Formula  Symmetry  Functional  Result
NaBi3  Pmmm  r2SCAN  optical transmission window width above the lowest-energy plasmon 0.07 eV; spectral bandwidth of optical hyperbolicity 0.08 eV; chroma C* 2; CIE L* 89; CIELAB red–green component 0.00; CIELAB b* -2
CuBe3AlO5  P63mc  r2SCAN  magnetization M 0.00 μ_B/atom